With HSE06, we obtain for an O vacancy near the interface of SiO2 on the polar faces of 4H-SiC (model 3) (1.9 Å into the amorphous SiO2 from interface 1, the Si face, (0001), of 4H-SiC against SiO2, total charge 0, reaction: Si-Si + H2 → Si-H + H-Si) (remark: one path at one site in one model; the reactants have a lower arrangement; not checked against measurements) an initial-state energy on the reaction path, measured from the bare neutral site and isolated H2 of 0.13 eV.
Calculations on an O vacancy near the interface of Al2SiO5 on GaN(0001) (2.4 Å into the amorphous Al2SiO5 from interface 1, the Ga face, (0001), of GaN against Al2SiO5, total charge 0, reaction: Si-Si + H2 → Si-H + H-Si) with HSE06 (remark: one path at one site in one model; the reactants have a lower arrangement; not checked against measurements) yield an initial-state energy on the reaction path, measured from the bare neutral site and isolated H2 of 1.19 eV.
With r2SCAN+rVV10, we obtain for a regular Si-O bond near the SiO2/Si(001) interface (0.5 Å into the Si from interface 1, total charge 0, reaction: Si-O + H2 → Si-H + H-O) (remark: one path at one site in one model; not checked against measurements) an initial-state energy on the reaction path, measured from the bare neutral site and isolated H2 of 0.02 eV, a transition-state energy relative to the isolated neutral site and gas-phase H2 of 2.10 eV and an energy of the final state with respect to the neutral site plus free H2 of 1.01 eV.